SevenNet-0+D3(BJ) (machine-learned potential) predicts that KLaSn2O6 [P4/mmm] has a bulk modulus of 142 GPa. PET-OMat-S (machine-learned potential) predicts that ScZrMnCo [P4mm] has a bulk modulus of 99 GPa.